With r²SCAN, we obtain for Tl substituting for Au at the Σ7 (321)[-111] symmetric tilt grain boundary in fcc Au (0.32 nm² of boundary per Tl atom, tensile test along the boundary normal at T = 0 K, in-plane lattice constants held fixed, 44-site bicrystal, shortest in-plane dimension 5.1 Å, boundary separation 12 Å, zero strain at the length of the solute-free bicrystal) (remark: a rearranged structure's, as it gave way in part first, so it may depend much on the loading steps) a distance between the Au-Au neighbours that the load stretches most (at the highest stress) of 4.92 Å, a radius of the largest void, to the nearest nucleus (at the highest stress) of 2.6 Å and a largest lateral slip between neighbouring atoms (at the highest stress) of 2.0 Å.